Q: What does vdW-DF3-opt2 give for PdMoTi in P4/nmm (remark: doubtful: it includes the strain energy of another functional's geometry)?
A: The ΔE_f is -0.4 eV per atom.

Task: estimate the DFT (r2SCAN) result for MgLi2 in Cmcm.
Answer: ΔE_f 0.0 eV per atom

Task: estimate the DFT (r2SCAN) result for Ru5NiNb4Ti2 in I4/mmm.
Answer: ΔE_f -0.4 eV per atom

Q: What does PET-OMat-S (machine-learned potential) give for PtTiY in P4/nmm?
A: The ΔE_f is -0.8 eV per atom.

Q: What does DFT (LDA) give for MnV2Ta in Immm?
A: The ΔE_f is -0.1 eV per atom.

Task: estimate the PET-OMat-S (machine-learned potential) result for Fe5MnP in P4/mmm.
Answer: ΔE_f -0.1 eV per atom

Q: What does DFT (LDA) give for CuGe2P3 in Imm2 (remark: doubtful: it includes the strain energy of another functional's geometry)?
A: The ΔE_f is -0.1 eV per atom.

Q: What does DFT (LDA) give for Ni2TaSi2 in I4/mmm?
A: The ΔE_f is -0.6 eV per atom.

Q: What does DFT (PBEsol) give for GaIn6N2As5 in R3m?
A: The ΔE_f is 0.0 eV per atom.

Q: What does r2SCAN+D3(BJ) give for Ca6PtAg in Amm2?
A: The ΔE_f is -0.4 eV per atom.

Q: What does SevenNet-0 (machine-learned potential) give for MoHf5 in Cmmm?
A: The ΔE_f is 0.0 eV per atom.

Task: estimate the DFT (PBEsol) result for Bi2Sc2AlN5 in R3m.
Answer: ΔE_f -0.6 eV per atom

Task: estimate the DFT (r2SCAN) result for ZrTi3C2As2 in P3m1.
Answer: ΔE_f -1.0 eV per atom

Task: estimate the hybrid DFT (HSE06) result for Al3Pd2Nb in P4/mmm (remark: doubtful: it includes the strain energy of another functional's geometry).
Answer: ΔE_f -0.8 eV per atom

Task: estimate the optB86b-vdW result for CaIrSn in P4/nmm (remark: doubtful: it includes the strain energy of another functional's geometry).
Answer: ΔE_f -0.6 eV per atom

Q: What does hybrid DFT (HSE06) give for CdZnPbBeS4 in I-4?
A: The ΔE_f is -0.8 eV per atom.